First-principles data

According to r²SCAN, an isolated Sr impurity in hafnium zirconium nitride (Hf₃Zr₂N₄) (C2/m, No. 12) has a strontium heat of solution of 2.44 eV, an enthalpy of solution of Sr at saturation of 2.44 eV and a misfit volume of Sr of 7.8 Å^3.
According to r²SCAN, an isolated Sr impurity in Hf-Nb-Rh compound Hf₂Nb₂Rh (I4/mmm, No. 139) has a strontium heat of solution of 2.92 eV, an enthalpy of solution of Sr at saturation of 2.92 eV and a misfit volume of Sr of 11.1 Å^3.
According to r²SCAN, a dilute Sr solute in Ti4BN2 (Cmcm) has a strontium heat of solution of 4.61 eV, an enthalpy of solution of Sr at saturation of 4.61 eV and a misfit volume of Sr of 14.4 Å^3.